Task: estimate the r2SCAN result for the SnS-type SiGeSeTe monolayer with an upper Si–Se sublayer and a lower Ge–Te sublayer (in a form with no polar shift, on the polar form's lattice) (remark: not checked against measurements; the gap closes away from the polar form, so it's sensitive to the k-mesh).
Answer: energy measured from that of the polar phase 950.26 meV per 4-atom cell

Task: estimate the r2SCAN result for an SnS-type monolayer of GeSe (at +2% biaxial strain, in a form that is relaxed from a start with the two planes slid opposite ways, and the metals close together between the chalcogens, on the polar form's lattice) (remark: not checked against measurements).
Answer: energy measured from that of the polar phase -27.25 meV per 4-atom cell

Q: What does r2SCAN give for an SnS-type monolayer of SnGeSSe (Ge and S above, Sn and Se below) (in a form with the cell's two metals shifted opposite ways, on the polar form's lattice) (remark: not checked against measurements)?
A: The energy measured from that of the polar phase is 162.83 meV per 4-atom cell.

Q: What does HSE06 on r2SCAN+rVV10 geometries give for the SnS-type SiTe monolayer (in a form with no polar shift, on the polar form's lattice) (remark: not checked against measurements)?
A: The energy measured from that of the polar phase is 197.15 meV per 4-atom cell.

Task: estimate the r2SCAN+rVV10 result for a monolayer of SnS-type Ge2STe whose upper sublayer holds Ge and S and whose lower sublayer holds Ge and Te (in a form with no polar shift, on its own relaxed lattice) (remark: not checked against measurements; the gap closes away from the polar form, so it's sensitive to the k-mesh).
Answer: energy measured from that of the polar phase 220.67 meV per 4-atom cell